Simulation summary

1. YbVO4 (space group I41/amd): GGA-PBEsol (remark: doubtful) ΔHf -2.8 eV/atom
2. Co3 Ge2 Ni1 Si2 Ti2 (space group #5): DFT-LDA (remark: doubtful: it includes the strain energy of another functional's geometry) ΔHf -0.5 eV/atom
3. orthorhombic cesium lead bromide: GGA-PBEsol ΔHf -1.4 eV/atom
4. Al3 Fe4 Si1 (space group #123): HSE (remark: doubtful: it includes the strain energy of another functional's geometry) ΔHf 0.0 eV/atom
5. Lu1 Pb1 Pd1 (space group #189): SevenNet-l3i5 (machine-learned potential) ΔHf -0.7 eV/atom
6. C2 In1 P1 Ti4 (space group #187): DFT-LDA (remark: doubtful: it includes the strain energy of another functional's geometry) ΔHf -0.9 eV/atom
7. Co1 Ge2 Hf3 (space group #62): optB88-vdW (remark: doubtful: it includes the strain energy of another functional's geometry) ΔHf -0.6 eV/atom
8. Ir1 Pd1 Sr4 (space group #15): MS-B86bl (remark: doubtful: it includes the strain energy of another functional's geometry) ΔHf -0.1 eV/atom
9. YScRhPt (space group P4mm): DFT-LDA (remark: doubtful: it includes the strain energy of another functional's geometry) ΔHf -1.1 eV/atom
10. As3 Fe2 Pt2 Sb1 Zr4 (space group #5): r²SCAN ΔHf -0.9 eV/atom
11. In4 S1 Se3 (space group #6), nanosheet, 1L nanosheet: r²SCAN+D3(BJ) ΔHf -0.6 eV/atom
12. half-Heusler HfPtPb (space group F-43m): r²SCAN+SOC (remark: doubtful: it includes the strain energy of another functional's geometry) ΔHf -0.8 eV/atom